First-principles data

Within r²SCAN+U+rVV10, cubic Rb₂NaMnBr₆ [Fm-3m] is found to have a magnetic moment of 0.40 μB/atom.
monoclinic Ba₇Ca₅ [C2/m] was studied in r²SCAN, where its magnetic moment equals 0.07 μB/atom.